compound; symmetry; system; functional; remark; result; expt.
LuCuO3; Pnma; (100) surface, 9.1 Å film; HSE12s+SOC; -; calculated lowest direct bandgap 2.240 eV; -
IrRh2NiAl4; R-3m; (10-10) surface, 4.8 Å film; HISS; -; work function φ 4.72 eV; -
BaSnCuSe3; -; (001) film, thickness ≈ 9 Å, indices referred to the ordered cell, S substituted for the outermost Se; GGA-PBEsol; -; work function φ 4.65 eV; -
RuCl2Br; Cc; neutral chlorine vacancy (V_Cl) (site 1 of 2), 32-atom supercell; rVV10; -; electronic density of states near the Fermi level (within about 0.4 eV) 0.756 states/eV per atom; -
eta-Fe5Si3; -; -; DFT-LDA; -; "electronic density of states near the Fermi level (within about 0.4 eV) 1.049 states/eV per atom; spin polarization near EF -28.21 %; largest single-site spin moment (m_max) 1.608 μB"; ordered moment 1.55 μB (Mn5Si3 type, for Fe, other of two inequivalent Fe sites)
ordered YSc0.5In0.5N2; Cmmm; neutral indium vacancy (V_In), supercell size: 32 atoms, reference: pure elements; PET-OMat-S+D3(BJ) (machine-learned potential); -; defect formation energy 4.24 eV; -
Co7Pd3Ni2; Amm2; substitutional copper on the palladium site (Cu_Pd) (next to 6 Co, 2 Ni and 4 Pd), 1 out of 9; GGA-PBEsol; -; "a 8.156 Å; cell length b 2.561 Å; cell length c 13.20 Å; doped-site bond distance d_avg, averaged over the 12 nearest neighbours 2.574 Å; volumetric strain based on volume per atom -0.866 %"; -
ordered Sn0.5Ge0.125Si0.375; R3m; -; GGA-PBEsol; -; "a 4.217 Å; cell length c 42.30 Å"; -
Li2MnTeO6; C2; neutral lithium vacancy (V_Li) (6-fold site), 30-atom supercell; mBEEF; -; "total spin magnetic moment of the cell 8 μB; largest single-site spin moment (m_max) 2.746 μB"; -
Cd5SSe2Te2; Cm; (010) surface, 6.6 Å film; PBEsol+D3; -; ionization energy 5.53 eV; -
Rb2ZrBr6; -; (111) film, thickness ≈ 12 Å, indices referred to the ordered cell, Cs substituted for the outermost Rb; HSE; -; calculated lowest direct bandgap 3.962 eV; -
ScAs; -; (001) film, about 14 Å thick, with Ti for the outermost Sc; DFT-LDA; -; work function φ 4.36 eV; -
Y2MnNi4P3; P-4m2; neutral nitrogen interstitial (N_i), supercell size: 40 atoms, reference: pure elements; PET-OMat-S (machine-learned potential); -; defect formation energy 0.66 eV; -
ordered CuAl0.5Ga0.5O2; Imm2; -; SevenNet-l3i5 (machine-learned potential); -; K0 159 GPa; -
TiNbMo2Al12; I4/mmm; neutral aluminum vacancy (V_Al) (next to 8 Al and 4 Mo), 32-atom supercell; DFT-LDA; -; electronic density of states near the Fermi level (within about 0.4 eV) 0.264 states/eV per atom; -
CrMn2Ni(110) surface; Fm-3m; film 4.0 angstroms in thickness; r²SCAN; -; calculated bandgap 0.00 eV; -
InGa5Te3Se3; -; neutral Se vacancy (site 1 of 3) in a sheet, 36-atom cell; r²SCAN; -; "thickness between the outermost atoms 5.673 Å; mean radial displacement of the defect's first coordination shell (positive outward) -0.094 Å; maximum displacement of a host atom from its unrelaxed position 0.657 Å"; -
Nb3V4Sn2(11-20) surface; P-3m1; film 9.0 angstroms in thickness; PET-MAD-S 1.6 (machine-learned potential); -; specific surface energy 2.09 J/m2; -
Cd2ZnTe3; P1; substitutional vanadium on the zinc site (site 2 of 2), 1 out of 4; r²SCAN; -; substitutional energy 0.73 eV; -
La2IrAu3Al4; C222; substitutional silver on the gold site (Ag_Au) (4-fold site), 1 out of 9; r²SCAN; -; substitutional energy 0.89 eV; -
CaIrB; C2/m; -; r²SCAN; -; electronic density of states near the Fermi level (within about 0.4 eV) 0.267 states/eV per atom; -
La2AgSi; P2_1/m; neutral silicon self-interstitial (Si_i), 32-atom supercell; GGA-PBEsol; -; electronic density of states near the Fermi level (within about 0.4 eV) 0.914 states/eV per atom; -
Mg2LaAg; F-43m; neutral magnesium vacancy (V_Mg) (next to 4 Ag and 4 Mg), 64-atom supercell; HSE; -; electronic density of states near the Fermi level (within about 0.4 eV) 0.541 states/eV per atom; -
Nb2Te; P4/nmm; sheet, 1 layer; HSE06+D3(BJ); -; work function φ 3.84 eV; -
Ga4Al2AsSb5; P1; Sn substituting for Ga (next to 4 Sb), 1 in 12; HSE; doubtful: the k-mesh, or the interpolation on it, may be too coarse; calculated widest gap in the density of states around EF 0.917 eV; -
rhombohedral BiAlO3; R3c; -; HSEsol; -; "calculated widest gap in the density of states around EF 4.049 eV; calculated energy of the lowest unoccupied state relative to the highest occupied state 4.049 eV"; -
Sc5Ga2Te; Fmmm; substitutional zinc on the gallium site (Zn_Ga), 1 out of 8; DFT-LDA; doubtful: it includes the strain energy of another functional's geometry; substitutional energy 0.86 eV; -
LaHfRh2(110) surface; P4/mmm; film 4.6 angstroms in thickness; HSE; doubtful: it includes the strain energy of another functional's geometry; specific surface energy 1.05 J/m2; -
Hf3Ir2Au3; P-62m; -; GGA-PBEsol; doubtful; electronic density of states near the Fermi level (within about 0.4 eV) 0.497 states/eV per atom; -
Mg2LaY2(001) surface; Cmcm; film 5.5 angstroms in thickness; r²SCAN; -; "mean nearest-neighbor separation 3.276 Å; distance between the top and bottom atomic planes of the slab 3.442 Å; minimum distance between any two atoms 3.219 Å"; -
CoPd; R-3m; (0001) surface, 8.4 Å film; GAM; -; total magnetic moment per atom 1.08 μ_B/atom; -
CsHg; P-1; -; r²SCAN+SOC; -; calculated bandgap 0.00 eV; -